Calculated properties

| crystal | symmetry | method | shear modulus [GPa] | Young's modulus E [GPa] |
|---|---|---|---|---|
| MgO₆Pb₂U | P2₁/c, monoclinic | r2SCAN | 42 | 109 |
| Cu₁₆Hg₇RhS₈Si₈Te₂₄ | Cm, monoclinic | r2SCAN+rVV10 | 24 | 64 |
| Heusler MnRu₂Si | - | r2SCAN | 144 | 365 |
| PdSiSr | P2₁3, cubic | r2SCAN | 25 | 68 |
| Ag₁₆AsO₃₂Si₇Zn₈ | P1, triclinic | r2SCAN | 17 | 47 |
| Hf4GeSb7 | Pm | r2SCAN | 59 | 146 |
| Cd15CrSi16N32 | P1 | r2SCAN | 96 | 246 |
| Pd₂SiSr₂ | C2/c, monoclinic | r2SCAN+rVV10 | 25 | 66 |
| HfTiAl | P63/mmc | r2SCAN | 78 | 191 |
| Sillén X1 phase BaBiBrO₂ | - | r2SCAN | 21 | 52 |
| Au2TiAl | Fm-3m | r2SCAN | 26 | 73 |
| Ge₄MnO₁₂Tm₂ | Cmme, orthorhombic | r2SCAN+U | 63 | 164 |